We ran HSE06 on r²SCAN geometries on an O atom (neighbours Ga at 1.90 Å (which has 4 O), Zn at 2.14 Å (4 O), In at 2.18 Å (4 O), Zn at 2.22 Å (4 O); 2.51 Å from the defect) at an O vacancy (charge +2; the missing O was bonded to 1 Ga and 3 Zn; nearest metals Zn at 2.1 Å, Zn at 2.1 Å, Ga at 2.1 Å, Zn at 2.3 Å and Ga at 3.1 Å) in a-InGaZnO₄ (remark: such values missed their lab check; a learned potential made the glass; the sign means little, as η is near 1) and found that its nuclear quadrupole coupling constant C_Q of ¹⁷O is 2.62 MHz and its asymmetry parameter of the nuclear quadrupole interaction is 0.94. When BHF2 adsorbed on Mo(321) is calculated with detailed balance with unit sticking on r²SCAN+rVV10//rev-vdW-DF2 (remark: the same calculation in rev-vdW-DF2 missed its lab check on binding energies), the desorption rate constant at 200 °C, log10(k/s⁻¹) is 1.8, the desorption rate constant at 300 °C, log10(k/s⁻¹) is 4.3 and the desorption rate constant at 400 °C, log10(k/s⁻¹) is 6.1. When Me-amd adsorbed on Ru(0001) precovered with 9.8 O per nm² (1.02 nm² cell, Me-amd: N,N'-dimethylacetamidinate) is calculated with rev-vdW-DF2, the d_min(N–Ru), adsorbate N to surface Ru is 2.11 angstrom, the maximum C–N bond distance in the adsorbate is 1.48 angstrom and the C-C bond length of the adsorbed species is 1.51 angstrom. We ran HSE06 on naldrettite (Pd₂Sb) (r2SCAN structure, axes a < c < b) and found that its ballistic conductance per unit area across the (111) plane is 0.263 ×10¹⁵ S/m². We ran ωB97M-V//r²SCAN+rVV10 on atomic F adsorbed on bare α-quartz SiO2(0001), closed by siloxane bridges (coverage 0.70 per nm²) (remark: not checked against measurements; a bond of the surface opens) and found that its adsorption energy, defined as E(adsorbate/surface) − E(surface) − E(free adsorbate) is -1.92 eV and its E_ads (vs. ½ F₂) is -1.10 eV. When the point defect C_{O} in monoclinic Ga₂O₃ (in its lowest form at each charge) is calculated with HSE06 (remark: not checked against measurements), the relaxation volume of the defect with charge 0 is 5.8 Å3, the strain derivative of the formation energy in charge state 0 under tensile biaxial strain in the (001) plane is -245 meV/% and the slope of defect formation energy vs. axial tensile strain, uniaxial stress in the [100] direction, q = 0 is -100 meV/%. When an O vacancy with added 2 H near the interface of amorphous SiO₂ on amorphous InGaZnO₄ (model 2) (0.5 Å into the amorphous SiO2 from interface 2) is calculated with HSE06 (remark: one site in one model; includes a wider rearrangement of the stack; not checked against measurements), the H binding energy, positive when bound, referenced to 2 separate H_i 5.0 Å into a-SiO₂, E_F at the CBM of a-InGaZnO₄ is 2.80 eV. We ran HSE06 on r²SCAN geometries on an O atom (neighbours Zn at 1.90 Å (which has 4 O), In at 2.11 Å (4 O), In at 2.17 Å (6 O), In at 2.29 Å (5 O); 2.57 Å from the defect) at an O vacancy holding two H (charge 0; as two H on metals; the missing O was bonded to 2 In and 1 Ga; nearest metals Ga at 1.8 Å, In at 2.1 Å, In at 2.4 Å, Ga at 3.4 Å and Zn at 3.5 Å) in amorphous In-Ga-Zn oxide (In:Ga:Zn = 3:1:2) (remark: such values missed their lab check; a learned potential made the glass) and found that its nuclear quadrupole coupling constant C_Q of ¹⁷O is 1.69 MHz and its asymmetry parameter of the nuclear quadrupole interaction is 0.54. When Be and Ti co-doped wurtzite AlN (8.33% and 8.33% of cation sites, respectively) (stress-free, one quasi-random Al40Be4Ti4N48 cell, single domain) is calculated with r²SCAN+rVV10 (remark: not checked against measurements), the elastic constant C11 is 382 GPa, the elastic constant C12 is 141 GPa, the elastic constant C13 is 117 GPa, the elastic constant C33 is 330 GPa and the elastic constant C44 is 115 GPa. We ran PBE0-D3(BJ)//ωB97X-D3(BJ) on the gas-phase dissociative ionization e⁻ + AsH(vinyl) → AsH⁺ + C2H3 + 2 e⁻ (remark: not checked against measurements) and found that its thermochemical reaction threshold ΔE(0 K) is 12.66 eV. We ran r²SCAN+rVV10 on the reaction O-H* + RuCp2 → O-Ru(C5H5)* + CpH (RuCp2 = bis(cyclopentadienyl)ruthenium) on OH- and NH-terminated β-Si₃N₄(0001) (6.0 OH/nm², 6.0 NH/nm²) (1.50 nm² cell) (remark: the slab has a lower form) and found that its Bader net atomic charge of the reacting O at the saddle point is -1.58 e, its Bader net atomic charge of the reacting H at the saddle point is 0.14 e and its Bader net atomic charge of the reacting Ru at the saddle point is 0.80 e. When the band of the symmetric C-H stretch of CH3 bonded to Si (3 modes per cell) at the reacting site after the step O-H* + SiMe3(NMe2) → O-SiMe3* + HNMe2 on hydroxylated m-HfO₂(001) with 7.6 bridging OH/nm² (1.1 nm² cell) is calculated with r²SCAN+rVV10 (remark: the product may have lower forms), the average bond length for the stretching mode is 1.095 angstrom and the Cartesian harmonic force constant k coupling the two atoms along their bond is 29.9 eV/Å².